Calculated properties

Co2Ag2Cu3 (C2/m) / PBEsol / D(E) averaged from about 0.2 eV below to about 0.2 eV above E_F: 0.836 states/eV per atom / spin polarisation near the Fermi level: -63.55 % / largest local magnetic moment (spin contribution): 1.630 μ_B